- C12H10P2Te2 in P1, #1: HSE06+D3 mean electron effective mass 2.14 electron masses
- Bi2CuF8 in C2/m, #12: r2SCAN (remark: doubtful) mean electron effective mass 4.79 electron masses